Q: What does PBEsol give for Pb3HfZr2O9 (space group Cmmm) (remark: doubtful)?
A: The reciprocal of the direction-averaged inverse hole effective mass is 0.500 m_e.

Task: estimate the PBEsol result for Sn3SSe2 (space group Immm).
Answer: formation energy -0.45 eV/atom